According to r2SCAN+rVV10, Cs₂CuI₈ (cesium copper iodide) (P1̄) has an enthalpy of formation of -0.71 eV per atom.
According to DFT-HSE06, Au₂ZrTe₃ (gold zirconium telluride) (P2₁/m) has a calculated band gap including spin-orbit coupling of 0.00 eV.
At the DFT-r2SCAN level, the Hf-Zr-Ag compound Hf₂ZrAg (P4/mmm) shows a DOS at the Fermi level of 0.72 per eV per atom.
According to DFT-r2SCAN, BaRhCuSb2 (P4/nmm) has an enthalpy of formation of -0.69 eV per atom.
According to DFT-r2SCAN, CaAgVO4 (P21/m) has a m_h* (∥ b) of 3.0 m_e, an effective mass of holes in the c direction of 4.7 m_e and an effective hole mass m_h along the reciprocal axis a* of 34 m_e.
According to DFT-r2SCAN, NiAsF (P2₁) has a ⟨V_Bader⟩(Ni) of 10.9 Å³, a ⟨V_Bader⟩(As) of 20.0 Å³ and a ⟨V_Bader⟩(F) of 12.2 Å³.
At the DFT-r2SCAN level, the La-Au-Zn compound La₅Au₂Zn (I4/mcm) shows an unscreened plasma frequency of 2.15 eV, an rms Fermi velocity ⟨v_F²⟩^(1/2) of 2.25 ×10⁵ m/s, a ρ·λ of 26.5 ×10⁻¹⁶ Ω m², a minimum plasma frequency of 2.15 eV, a maximum plasma frequency of 2.16 eV and a product of bulk resistivity and mean free path (ρ_0λ) along the optimal axis of 25.7 ×10⁻¹⁶ Ω m².
According to GW (G0W0 from r2SCAN), Cd₂SnSiP₄ (I4̄) has a calculated band gap of 1.96 eV.